Compound  Symmetry  System  Functional  Remark  Result  measured
MoAlC  P4/nmm, tetragonal  -  PET-MAD-S 1.6 (machine-learned potential)  -  atomic volume 12.4 Å³/atom  -
anatase titanium dioxide  -  +1% uniaxial strain along [110]  r2SCAN meta-GGA  -  strain energy per atom 0.614 meV/atom; σ (uniaxial, tension positive) 1.814 GPa  -
Ag2CdZrSe2Te2  Fmm2, orthorhombic  -  HSE06 hybrid DFT  -  ΔE_f -0.63 eV atom⁻¹  -
Na2ZnSnSeS3  Cm, monoclinic  -  r2SCAN meta-GGA  -  average electronic part of the relative permittivity 4.415; orientationally averaged refractive index in the long-wavelength limit 2.101  -
Te4AsP3Se2  Cm, monoclinic  -  B1WC  -  calculated energy gap 0.75 eV  -
Mg2HgZn2Te5  R3m  -  r²SCAN+D3(BJ)+SOC  -  conduction-band effective mass 0.11 m_0  -
PdPt5Ag2  Immm, orthorhombic  -0.8% uniaxial strain along [001]  r2SCAN meta-GGA  -  maximum first-shell bond length around silver 2.813 Å; average transverse strain 0.305 %  -
CsLiCl2  P4/nmm, tetragonal  -  PBEsol0  -  calculated min. direct gap 7.202 eV  -
Pd2Cu3  C2/m, monoclinic  -  GGA-PBEsol  -  calculated energy gap 0.00 eV  -
SrCa3Ag6Ga2  R3m, rhombohedral  -  PET-OMat-S (machine-learned potential)  -  wavenumber of the lowest-lying optical phonon at the Brillouin zone centre (negative if imaginary) 44.90 cm-1  -
TiRu2CN2  Cm, monoclinic  -  GGA-PBEsol  -  wavenumber of the lowest-lying optical phonon at the Brillouin zone centre (negative if imaginary) 84.47 cm-1  -
NbMoCN  P-6m2  -  WC  -  calculated energy gap 0.00 eV  -
PdAl2  Fm-3m  +3.6% biaxial strain in the (001) plane, other dimensions held  GGA-PBEsol  -  wavenumber of the lowest-lying optical phonon at the Brillouin zone centre (negative if imaginary) 205.8 cm-1  -
CoAg3C6As6  P-31m, trigonal  -  GGA-PBEsol  -  reciprocal of the direction-averaged inverse hole effective mass 1.097 m_0  -
Y3NiAg2  P4/mmm  -  r2SCAN meta-GGA  -  C33 115.2 GPa; C44 28.31 GPa; VRH Poisson's ratio 0.331; polycrystalline longitudinal elastic wave velocity v_l 4.146 km s⁻¹; polycrystalline transverse sound velocity 2.083 km s⁻¹; Debye temperature (elastic) 247.4 K  -
Cu2InScO4  C2/m, monoclinic  -  r2SCAN meta-GGA  -  Debye temperature (elastic) 389.1 K  -
Ca3Sn  Pm-3m, cubic  -  GGA-PBEsol  -  wavenumber of the lowest-lying optical phonon at the Brillouin zone centre (negative if imaginary) 96.19 cm-1  -
HfZrZnAg  P4mm, tetragonal  -  PET-MAD-S 1.6 (machine-learned potential)  doubtful: it relaxed to a cell whose proportions differ from the given one's by over 8%  ΔE_f -0.12 eV atom⁻¹  -
CaCdAl4  F-43m, cubic  -  DFT-LDA  -  density of states within about 0.2 eV of the Fermi energy 0.489 states/eV per atom  -
Mg2Sn2P3As  C2, monoclinic  -  SOGGA  -  conduction-band effective mass 0.11 m_0  -
WCo3Si4  R3, rhombohedral  -  HSE06 hybrid DFT  -  ΔE_f -0.14 eV atom⁻¹  -
Na2AgScCl6  R-3  -  r²SCAN+D3(BJ)-ATM  -  average electronic part of the relative permittivity 3.176; orientationally averaged refractive index in the long-wavelength limit 1.782; n_e − n_o 0.029  -
RbK2TeH  P4/mmm, tetragonal  -  mBJ  -  conduction-band effective mass 0.54 m_0  -
B4PAs2Sb  Pmm2, orthorhombic  +1% biaxial strain in the (100) plane  GGA-PBEsol  without LO-TO splitting  highest phonon wavenumber at q = 0 (without LO–TO splitting) 711 cm-1  -
LiIO3  P63  -  r2SCAN meta-GGA  without LO-TO splitting  highest phonon wavenumber at q = 0 (without LO–TO splitting) 816 cm-1  highest zone-centre phonon 848 cm⁻¹ (single crystal, E1 polar mode, Raman)
BaSr2ZrAl2O9  P-3m1, trigonal  -  r2SCAN meta-GGA  -  density of states within about 0.4 eV of the Fermi energy 0.619 states/eV per atom; maximum zone-centre vibrational frequency of the computational cell 774.8 cm-1; Sr3ZrAl2O9–Ba3ZrAl2O9 mixing energy (P-3m1 endmembers as reference) 9.040 meV/atom  -
InSeO3F  P2_1/m, monoclinic  -  HISS  -  calculated energy gap 5.30 eV  -
GaAlB2P4  Pm, monoclinic  -  PBE0  without LO-TO splitting  highest phonon wavenumber at q = 0 (without LO–TO splitting) 741 cm-1  -
NiB4  R-3m, rhombohedral  -2% biaxial strain in the (0001) plane  r2SCAN meta-GGA  -  wavenumber of the lowest-lying optical phonon at the Brillouin zone centre (negative if imaginary) 293.7 cm-1  -
Ca2RhAuN  P4/mmm  -  PET-OMat-S (machine-learned potential)  -  wavenumber of the lowest-lying optical phonon at the Brillouin zone centre (negative if imaginary) 55.71 cm-1  -
Pb2Ge3  C2/m, monoclinic  on the lattice of Sn2Ge3  r2SCAN meta-GGA  -  mean nearest-neighbour (NN) spacing 2.515 Å; average nearest-neighbor distance at the 4-coordinate Pb site 2.748 Å  -
K2CaSnO4  P2/m, monoclinic  -  optB88-vdW  doubtful  reciprocal of the direction-averaged inverse hole effective mass 1.298 m_0  -